First-principles data

At the r2SCAN+rVV10 with HSE06 band edges level, hexagonal TiB₂(101̄2) on a tetragonal InGaSb₂(112) [zincblende (110)] substrate (remark: this method failed a lab check: a barrier's change between two metals on one substrate) shows a Schottky barrier height for electrons of 0.0921 eV and a Schottky barrier height for holes of 0.0204 eV.

According to r2SCAN+rVV10 with HSE06 band edges, tetragonal FePt(001) on a cubic CaS(100) substrate (remark: this method failed a lab check: a barrier's change between two metals on one substrate) has a Schottky barrier height for electrons of 1.31 eV and a Schottky barrier height for holes of 2.09 eV.